According to r2SCAN ΔSCF, a Ga atom (with a share of the trapped electrons; neighbours O at 1.77, 1.83 and 1.84 Å; nearest metal Zn at 2.75 Å; 1.71 Å from the defect) at an O vacancy (charge 0; the missing O was bonded to 1 In, 1 Ga and 1 Zn; nearest metals In at 1.6 Å, Ga at 1.7 Å, Zn at 1.8 Å, In at 3.7 Å and Zn at 4.0 Å) in low-density a-InGaZnO₄ model with ρ = 4.75 g·cm⁻³ (remark: not checked against measurements; a learned potential made the glass) has a Ga 2p chemical shift in binding energy, referenced to the average of all Ga sites in the defect-free film of -0.34 eV.